Relaxed structures from a DFT study of one W atom on free-standing monolayer 1H-TaS2 with one S vacancy in the upper face

They can include metastable forms and reference structures, such as a clean host or a free molecule. Learned potentials proposed many of the starting structures, and made any amorphous part.

A slab (S31Ta16), relaxed in rev-vdW-DF2:
47
Lattice="13.3021 0 0 -6.6511 11.52 0 0 0 17" pbc="T T F"
S 6.649 0.005 6.95
S -1.644 2.886 6.904
S 1.639 2.878 6.907
S 5.001 2.893 6.892
S 8.289 2.894 6.891
S -0.002 5.736 6.915
S 6.646 5.742 6.892
S 3.325 5.76 6.947
S 9.971 5.759 6.95
S -4.979 8.661 6.912
S -1.682 8.651 6.916
S 1.683 8.653 6.914
S 4.978 8.662 6.907
S -3.34 11.501 6.912
S 3.329 11.5 6.904
Ta 4.97 1.018 8.483
Ta 8.332 1.023 8.481
Ta 1.924 1.11 8.542
Ta 11.377 1.111 8.524
Ta 0.003 3.832 8.498
Ta 3.362 3.796 8.481
Ta 6.647 3.842 8.483
Ta 9.931 3.792 8.48
Ta -1.638 6.732 8.478
Ta 1.637 6.735 8.477
Ta 5.044 6.71 8.481
Ta 8.254 6.707 8.483
Ta 6.652 9.298 8.543
Ta -3.323 9.598 8.501
Ta 0.002 9.572 8.478
Ta 3.334 9.601 8.499
S 13.299 0.002 9.384
S 6.651 0.005 10.009
S 3.324 5.761 10.009
S 9.972 5.757 10.009
S -1.68 2.928 10.098
S 1.674 2.932 10.109
S 5.008 2.898 10.072
S 8.284 2.897 10.072
S -0.001 5.749 10.051
S 6.645 5.734 10.072
S -4.954 8.604 10.108
S -1.67 8.644 10.053
S 1.671 8.646 10.051
S 4.949 8.604 10.109
S -3.278 11.508 10.107
S 3.275 11.51 10.098
